BaPbTi2O6 (I4mm) was studied in PBE (remark: doubtful: the cell and its end members may not have kept one structure), where its ΔE_mix vs. P4mm PbTiO3 and P4mm BaTiO3 equals 0.449 meV/atom.